antiferrodistortive SrTiO3, Pt(Ti), total magnetic moment 1 μB for q = +1 and 0 μB for q = 0 by DD-r2SCAN (remark: depends on the cell's size; the host itself traps this carrier about as well; may include a distortion of the host itself) -> transition level above valence band (+1/0) 0.78 eV, transition level below conduction band (+1/0) 2.97 eV
silyl-transfer reaction W(CH3)6 + SiH4 → W(SiH3)(CH3)5 + CH4 in the gas phase by CCSD(T)//ωB97X-D3(BJ) (remark: not checked against measurements) -> reaction enthalpy at 298 K -55.2 kJ/mol
amorphous HfO2 with 6.7 OH/nm², band of the Hf-O stretch of OH bonded to Hf (mixed with the bend of OH bonded to Hf; 2 modes per cell) at the reacting site before the step O-H* + MoO2Cl2 → O-MoO2Cl* + HCl, 1.2 nm² surface cell by r2SCAN+rVV10 (remark: not checked against measurements; one small patch, and a learned potential made the glass) -> infrared intensity (per cell, field normal to the surface) 66 km/mol
non-crystalline In–Ga–Zn oxide with [In]:[Ga]:[Zn] = 1:1:2, O atom (bonded to 1 Ga and 2 Zn; to 2 Ga and 1 Zn without the defect; 3.49 Å from the defect) at interstitial H (charge +1; as a hydroxyl; nearest metals Ga at 2.5 Å, Zn at 2.6 Å, Ga at 2.7 Å, In at 2.7 Å and In at 2.8 Å) by HSE06 on r2SCAN geometries (remark: such values missed their lab check; a learned potential made the glass; includes a lasting rearrangement of the glass) -> quadrupole coupling C_Q of ¹⁷O 5.48 MHz